Simulation summary

Compound, Case, Method, Clamped-ion piezoelectric constant e33 [C m⁻²], "e33 − e33^(0), with e33^(0) the clamped-ion term [C m⁻²]", C33 (clamped-ion) [GPa]
cation-codoped polar orthorhombic Hf0.5Zr0.5O2 containing Y (12.5% of cation sites) and Mo (6.25% of cation sites), "fully relaxed, one Hf13Zr13Y4Mo2O64 special quasirandom structure (SQS), single-domain, x_1 along the long axis and x_3 along P, with P referenced to fluorite", r²SCAN+rVV10, 0.61, -2.42, 428
Tm-doped polar orthorhombic Hf0.5Zr0.5O2 (Pca2₁) with Tm on 6.25% of cation sites and charge-compensating vacancies on 1.56% of O sites, "fully relaxed, one Hf15Zr15Tm2O63 special quasirandom structure (SQS), single-domain, x_1 along the long axis and x_3 along P, with P referenced to fluorite", r²SCAN+rVV10, 0.60, -1.99, 431
o-ZrO2 (Pca21) with 6.25 cation % Al filled layer by layer into adjacent cation planes stacked along [001] and compensating vacancies at 1.56% of the O positions, "stress-free Zr30Al2O63 cell, monodomain, 1 = long axis, 3 = polarization direction with fluorite as the nonpolar reference", r²SCAN+rVV10, 0.61, -2.18, 429